First-principles data

LAK on r2SCAN geometries predicts that a Ga atom (bonded to 4 O; to 5 O without the defect; 3.19 Å from the defect) at interstitial H (charge -1; as H on metal; nearest metals Zn at 1.7 Å, In at 1.8 Å, Zn at 2.9 Å, Ga at 3.2 Å and In at 3.4 Å) in amorphous InGaZnO4 quenched at 270 K/ps (remark: such values missed their lab check; a learned potential made the glass; usually not the lowest form at this charge; includes a lasting rearrangement of the glass) has a C_Q(⁷¹Ga) of -17.2 MHz.